| Compound | Space group | Functional | Lattice parameter a [Å] | Lattice parameter c [Å] |
|---|---|---|---|---|
| ordered Sn1.5Ge1.5N4 | R-3m | DFT-PBEsol | 6.121 | 14.96 |